Simulation summary

amorphous InGaZnO4 of low density (5.24 g/cm³), O atom (bonded to 2 Ga and 2 Zn; 3.33 Å from the defect) at interstitial H (charge +1; as a hydroxyl; nearest metals Ga at 2.4 Å, Zn at 2.7 Å, Zn at 2.9 Å, Zn at 2.9 Å and Ga at 3.1 Å)
functional: LAK on r2SCAN geometries
remark: such values missed their lab check; a learned potential made the glass
¹⁷O QCC (C_Q): 4.10 MHz